Calculated properties

Q: What does r2SCAN give for a neutral vacancy on the Pd sublattice in intermetallic Y3Pd4 in R-3 (3a site (0, 0, 0), Pd-rich conditions)?
A: The formation energy is 1.58 eV.